Simulation summary

Compound  Symmetry  System  Theory  Remark  Result
otherwise clean AlSb(110)  -  reaction CH3* + H* → CH4(g) (recombinative desorption) at two bonded surface atoms (Al-CH3 and Sb-H), 1.61 nm² cell  r2SCAN+rVV10  -  Bader charge of the reacting Sb atom at the transition state -1.11 e; Bader charge of the reacting Al atom at the transition state 1.94 e; Bader charge of the reacting H atom at the transition state -0.26 e; Bader charge of the reacting C atom at the transition state -0.59 e
OH-terminated α-cristobalite SiO2(101) with 4.9 single Si-OH groups per nm²  -  band of the O-H stretch of OH bonded to Hf (one mode per cell) at the reacting site after the step Hf-O-H* + GaMe3 → Hf-O-GaMe2* + CH4 (earlier: HfCl4 binds at O-H and loses Cl as HCl, then H2O replaces the grafted group's Cl with OH, releasing HCl (three times)), 1.6 nm² per periodic cell  rev-vdW-DF2  not checked against measurements; the product may have lower forms  infrared intensity (per cell, field normal to the surface) 5.3 km/mol
SiCl3OCH(CH2N(CH3)2)(CH3)(ads) → SiCl2OCH(CH2N(CH3)2)(CH3)(ads) + Cl(ads) on NiSi(010) with Ni/Si termination (axes b < a < c)  -  -  rev-vdW-DF2  this method missed its lab check; the surface itself rearranges; it probably has a faster way to split; DFT didn't follow the whole path  activation barrier from the adsorbed reactant 0.65 eV; energy of the transition state relative to the gas-phase reactant -0.77 eV
In-Zn-O in the amorphous phase (In:Zn at. ratio 1:2)  -  O atom (neighbours Zn at 1.94 Å (which has 5 O), In at 2.08 Å (6 O), In at 2.08 Å (5 O); 3.18 Å from the defect) at an O vacancy holding one H (charge -1; as H on metal; the missing O was bonded to 3 Zn; nearest metals Zn at 1.7 Å, Zn at 1.7 Å, Zn at 2.8 Å, Zn at 3.1 Å and In at 3.1 Å)  LAK on r2SCAN geometries  such values missed their lab check; a learned potential made the glass; it may ionize in a larger cell; metals trap two of the electrons, and in HSE06 such forms are almost never as stable as charge +1; includes a lasting rearrangement of the glass  quadrupole coupling C_Q of ¹⁷O 4.22 MHz; field-gradient asymmetry η 0.40
HfH(NH2)* dissociation to Hf(NH2)* + H* on the HfN(100) surface exposing both Hf and N  -  -  r2SCAN+rVV10//rev-vdW-DF2  the same calculation in rev-vdW-DF2 missed its lab check  activation barrier from the adsorbed reactant 1.25 eV
4H-silicon carbide  -  complex of a Cl-on-C substitution and a B-on-C substitution, 4H polytype, charge -1, spin 1/2, on the hexagonal site of C and the quasi-cubic site of C, about C1 symmetry, nucleus: C with 4 Si at 1.83 to 1.90 Å, 1.83 Å from the atom with the most spin  DD-PBE0 on HSE06 geometries  -  isotropic ¹³C hyperfine coupling a 24.2 MHz; axial ¹³C hyperfine coupling b (A∥ = a + 2b) 2.42 MHz; net spin on the atom (in its Voronoi cell) 0.034 electrons
amorphous In-Zn oxide (In:Zn = 5:1)  -  H atom (neighbours In at 1.81 Å (which has 5 O), In at 2.13 Å (5 O); nearest O at 2.38 and 2.55 Å) at interstitial H (charge -1; as H on metal; nearest metals In at 1.8 Å, In at 2.1 Å, In at 2.8 Å, In at 3.1 Å and In at 3.2 Å)  LAK on r2SCAN geometries  such values missed their lab check, which had only other elements; a learned potential made the glass; usually not the lowest form at this charge  quadrupole coupling C_Q of ²H 0.059 MHz; field-gradient asymmetry η 0.13
orthorhombic Pmc2₁ MgZnO2 with Si at 1.3×10²¹ cm⁻³ on 6.25% of Mg sites  -  chemically ordered alloy, periodic neutral impurities, r2SCAN lattice of the undoped host, spin-orbit coupling neglected  TASK on r2SCAN geometries  the same calculation in HSE06 missed its lab check  Fermi level above the valence band edge 4.961 eV; rise of the absorption edge 1.207 eV; optical effective mass of the electrons 0.607 m_e; unscreened plasma energy 2.45 eV
O-vacancy defect close to the Al2O3 (amorphous)/ZnO(11-20) heterointerface  -  5.6 Å deep in ZnO, measured from interface 2, 4-fold coordinated by Zn  HSE06  one site in one model  net spin moment (charge state +1) 1 μB; shortest distance across the vacancy, Zn-Zn (charge state +1) 3.35 Å; largest Hirshfeld spin of one atom, on Zn (charge state +1) 0.17 μB
Ga2O3 glass  -  reaction Ga-O + NH3 → Ga-NH2 + H-O of one molecule with one Ga-O bond, TS, one representative scissile bond (originally 1.84 Å), attacked Ga centre bound to 4 O, leaving-group O bound to 3 Ga at 114° and 114° to the scissile bond  r2SCAN+rVV10  a learned potential made the glass; other bonds change too; the attacked bond doesn't fully break  Bader charge of the attacked Ga 1.94 e; Bader charge of the leaving O -1.31 e; Bader charge of the molecule's N -1.34 e; Bader charge of the transferred H 0.60 e
rutile SnO2  P42/mnm  Ga on Sn's site next to N on O's site, charge -1, spin 1/2, about C2v symmetry, nucleus: O with 3 Sn at 2.06 to 2.08 Å, 2.97 Å from the atom with the most spin, mean of 4 alike  DD-PBE0 on HSE06 geometries  -  isotropic ¹⁷O hyperfine coupling a -2.41 MHz; axial ¹⁷O hyperfine coupling b (A∥ = a + 2b) -2.07 MHz; quadrupole coupling eQVzz/h of ¹⁷O 6.51 MHz; net spin on the atom (in its Voronoi cell) 0.011 electrons
TiSi  Pnma  free-standing 1.95 nm thick (100) film, 24 atomic layers, both faces Ti-terminated and cut 0.86 Å above the next Si layer, 300 K, current along [010]  PBEsol on rescaled r2SCAN geometries  not checked against measurements; very sensitive to the Fermi level  ballistic conductance per width 4.95 G₀/nm; ballistic conductance per cross-sectional area 0.197 ×10¹⁵ S/m²; ratio to the bulk's ballistic conductance per area 0.751; ratio to the bulk's conductivity (at the same constant relaxation time) 0.410
w-aluminum nitride  -  complex of a Si-on-Al substitution and a Ca-on-Al substitution, most stable configuration of each charge state  HSE06  the spin is unsure; the pair may not be bound; a charge isn't stable at this strain; not checked against measurements  transition level above the valence band top at +2% biaxial strain in the (001) plane (+2/+1) -0.122 eV
reaction Rh(C2H4)2(acac)* → Rh(C2H4)2* + acac* on Rh(211) precovered with 7.9 O per nm²  -  1.78 nm² cell, acac: acetylacetonate  harmonic transition-state theory on RPBE//rev-vdW-DF2  the barrier may be too high, as the path starts above the reactants' lowest state; the saddle has no imaginary mode on a rigid slab; the layer rearranges into a higher form than its reference, and a lower one may exist; any barrier to entering the layer is left out; DFT didn't follow the whole path; may be too fast, as any rise to the separated fragments isn't counted  log10 of the reaction probability per collision from the gas (300 °C, if the layer doesn't block it) -32.0
alpha-aluminum oxide  -  Mo-on-Al substitution, total magnetization (μB): 1 for q = +2, 2 for q = +1  HISS  such barriers missed their lab check, and real ones can be far lower  Marcus capture barrier (hole capture at charge +1) 0.33 eV
the aqueous cleavage of the Si-O bond of Si(OH)3-OGe(OH)3 (a cluster model of SiGe's oxide) by water (helped by NH3)  -  3 further explicit waters, etchant at 1 mol/L, associative path  ωB97M-V/SMD//B3LYP-D4  this method missed its lab check  Gibbs energy of the reactant complex relative to the separated reactants (25 °C) -1.1 kJ/mol; Gibbs energy of the first transition state relative to the separated reactants (Si-O forms and H transfer, 25 °C) 51.9 kJ/mol; Gibbs energy of the intermediate relative to the separated reactants (adduct, 25 °C) 29.4 kJ/mol; Gibbs energy of the second transition state relative to the separated reactants (Si-O breaks, 25 °C) 53.5 kJ/mol; Gibbs energy of the product complex relative to the separated reactants (25 °C) 17.3 kJ/mol
MgZn3Se4  P-43m  Ru on Mg's site, an ordered alloy, with the pure elements as reservoirs  r2SCAN with HSE06 band edges  not checked against measurements  formation energy with Fermi level in mid gap 4.47 eV; most stable charge with Fermi level in mid gap 0.00 e
HCOOH* dissociation into HCO* and OH* on Ru(10-15) with 5.9 preadsorbed C2H5 per nm²  -  slab cell with a surface area of 1.35 nm²  RPBE//rev-vdW-DF2  the layer has a lower arrangement that the search missed; the barrier may be too high, as the path starts above the reactants' lowest state; the layer rearranges into a higher form than its reference, and a lower one may exist; the search may have missed a lower arrangement of the layer  energy of the transition state less that on the clean surface, both relative to the gas 1.87 eV
YAG garnet  -  Fe-on-Y substitution  DD-RSH-CAM  less sure for a partly filled d or f shell; the carriers may be the host's own; a charge may not be stable; the host's gap may be too wide; this method missed its lab check  transition level above valence band (+3/+2) 0.66 eV; transition level below conduction band (+3/+2) 7.42 eV; transition level above valence band (+2/+1) 1.70 eV; transition level below conduction band (+2/+1) 6.37 eV
S substituting for Ni at the coincidence interface of Si-terminated NiSi2(111) with O-terminated α-quartz SiO2(0001)  -  most favorable segregation site, 1 solute per 0.88 nm², supercell with 7:4 surface cells, rotation angle 19.1°, in-plane strains in SiO2 of 2.4% and 2.4%  r2SCAN  an idealized interface, with no sites tried inside the SiO2; the partner has distorted  shortest S-Si distance from the solute 2.17 Å; shortest S-O distance from the solute 2.75 Å; Bader charge of the S solute -1.36 e; Voronoi volume of the S solute 18.0 Å³
BN  F-43m  interstitial Si, in the lowest form on its migration path  HSE06  a rival form or path lies close; not checked against measurements  relaxation volume (charge +2, Fermi level at the valence band top) 18.1 Å³; relaxation volume (charge +2, Fermi level at the conduction band bottom) 19.1 Å³
interstitial O near the interface of amorphous Al2O3 on amorphous InGaZn4O7  -  6.7 Å into the amorphous InGaZn4O7 from interface 1, bonded to 2 O at charge +2, bonded to 1 Ga + 1 In + 2 Zn at charge -2  r2SCAN  one site in one model; a metastable level in HSE06; the glass itself may hold the carrier; the same calculation in HSE06 missed its lab check  transition level above valence band of amorphous InGaZn4O7 (+1/0) 0.08 eV; transition level above valence band of amorphous InGaZn4O7 (0/-1) 0.80 eV; transition level above valence band of amorphous InGaZn4O7 (-1/-2) 0.31 eV
AlMo3  No. 223  V_Mo migration, self-diffusion, rich conditions limited only by precipitation of the pure elements or spontaneous vacancies, not by secondary compounds  RPBE on r2SCAN geometries  the same calculation in r2SCAN missed its lab check; an upper bound; diffusion in real samples may be far faster  activation energy of diffusion with equilibrium vacancies (Mo-rich) 6.30 eV; activation energy of diffusion with equilibrium vacancies (Al-rich) 6.00 eV
the gas-phase protolysis Mo((CH3)3CN)2Cl2 + HI → Mo((CH3)3CN)2ClI + HCl  -  -  PBE0-D3(BJ)//ωB97X-D3(BJ)  the same calculation in ωB97M-V missed its lab check on transition metals' reaction enthalpies  reaction enthalpy at 298 K -10.3 kJ/mol